## C4H7GaO8 in Ibam, No. 72
r²SCAN+rVV10 results
b-axis hole effective mass: 3.4 m_0
hole effective mass along the c axis: 4.6 m_0
hole effective mass along the a axis: 7.6 m_0

## Sr2HgI4 in R-3m, No. 166
r²SCAN+rVV10 results
basal-plane hole effective mass: 8.9 m_0
hole effective mass along the c axis: 2.0 m_0

## FrEuCl3 in P4/mbm, No. 127
r²SCAN+rVV10 results
basal-plane hole effective mass: 15 m_0
hole effective mass along the c axis: 16 m_0

## dissakisite-(La) (CaLaMgAl2Si3O12(OH))
DFT-r2SCAN results
b-axis hole effective mass: 7.2 m_0
hole effective mass mh* at 12° from [100]: 23 m_0

## Ag4P3Se4 in P-1
DFT-r2SCAN results
mh at 18° to the (100) plane normal: 1.0 m_0
hole eff. mass (17° from ab-plane normal): 2.5 m_0
effective mass of holes at 21° to the b-axis: 3.5 m_0

## BaAl2Te4 in I422
r²SCAN+rVV10 results
basal-plane hole effective mass: 1.0 m_0
hole effective mass along the c axis: 0.43 m_0

## Tl2Te3O7 in P-1, No. 2
DFT-r2SCAN results
hole effective mass along a direction 21° from [1−10]: 1.4 m_0
mh* (10° from c): 2.2 m_0
hole effective mass along a direction 16° from [110]: 4.3 m_0

## lutetium hydroxide in R-3, No. 148
DFT-r2SCAN results
basal-plane hole effective mass: 3.0 m_0
hole effective mass along the c axis: 3.0 m_0

## (HCl)2(Cl2) in Cm, No. 8
r²SCAN+rVV10 results
b-axis hole effective mass: 1.3 m_0
hole effective mass mh* at 2° from [100]: 30 m_0

## CrVMo2O6 in R3, No. 146
r²SCAN+U results
basal-plane hole effective mass: 7.0 m_0
hole effective mass along the c axis: 5.8 m_0

## Hg2SBrCl in C2/m, No. 12
r²SCAN+rVV10 results
b-axis hole effective mass: 0.68 m_0
hole eff. mass (3° from ab-plane normal): 2.0 m_0
hole effective mass mh* at 3° from [100]: 3.1 m_0

## C6H8N2O3S in P21/c, No. 14
r²SCAN+rVV10 results
b-axis hole effective mass: 3.6 m_0
mh at 22° to the (100) plane normal: 8.3 m_0
hole effective mass along a direction 5° from [10−1]: 17 m_0